Calculated properties

Within r2SCAN+rVV10, CdBeTe₂ in Cm, #8 (at a temperature of 300 K) is found to have a phonon thermal conductivity along the a axis of 4.8 W/mK, a κL along b of 6.8 W/mK and a κph ∥ c of 5.9 W/mK.

Within r2SCAN+rVV10, Pt2GeO6 in C2/m (at 300 K) is found to have a lattice thermal conductivity κL of 63 W/mK, a lattice thermal conductivity κ_pure of isotopically pure material of 65 W/mK, a κL at 100 nm grain size of 26 W/mK, a lattice heat diffusivity of 25 mm²/s, a heat capacity at constant volume (Cv) of 2.52 MJ/(m³ K) and an anharmonic phonon linewidth as a percentage of phonon frequency (weighted by heat capacity) of 0.65.

Within r2SCAN+rVV10, EuCl2 in Pnma (at 300 K) is found to have a lattice thermal conductivity κL of 0.85 W/mK, a lattice thermal conductivity κ_pure of isotopically pure material of 0.85 W/mK, a κL at 100 nm grain size of 0.74 W/mK, a lattice heat diffusivity of 0.52 mm²/s, a heat capacity at constant volume (Cv) of 1.62 MJ/(m³ K) and an anharmonic phonon linewidth as a percentage of phonon frequency (weighted by heat capacity) of 5.4.

Within r2SCAN+rVV10, beta-HfNBr in R-3m (at 300 K) is found to have a phonon thermal conductivity along the a axis of 20 W/mK, a κL along b of 20 W/mK and a κph ∥ c of 1.6 W/mK.